Calculated properties

When O at the N position in KTaN₂ [I-42d] (1 in every 16 substituted) is calculated with r2SCAN meta-GGA, the lattice constant a is 5.847 Å, the lattice constant c is 8.616 Å, the mean distance from the doped site to its 2 nearest neighbours is 1.964 Å and the change in volume per atom is 0.327 %.